Simulation summary

monoclinic B₂N₂Se (space group No. 4) by r2SCAN → shear modulus 50 GPa, Young's modulus 123 GPa
VFe2B4 (space group Immm), (141) surface by r2SCAN → work function 4.51 eV
LaHf3As4 (space group Pmmn) by r2SCAN+rVV10 → density 9.33 g/cm³, energy above competing phases 75 meV/atom, cohesive energy 5.83 eV/atom, states at Fermi level 0.37 per eV per atom
(001)-oriented tetragonal K₂SrTc₂O₅F₂ surface (space group No. 139) by r2SCAN → surface energy 0.18 J/m2
(112̄2)-oriented hexagonal Mn₅Ge₃ surface (space group No. 193) by r2SCAN → surface energy 1.20 J/m2
monoclinic tellurium trioxide (space group No. 15), no spin by r2SCAN → energy of formation -0.68 eV/atom; vs measured: TeO3 (R-3c): formation enthalpy -348 kJ/mol (298 K)
monoclinic LaNbS₄ (space group No. 14) by r2SCAN+rVV10 → energy of formation -1.65 eV/atom
hexagonal tungsten mononitride (space group No. 186) by r2SCAN → density 16.21 g/cm³, energy above competing phases 216 meV/atom, cohesive energy 6.64 eV/atom, states at Fermi level 0.39 per eV per atom; vs measured: WN (hexagonal, P-6m2): density 15940 kg/m³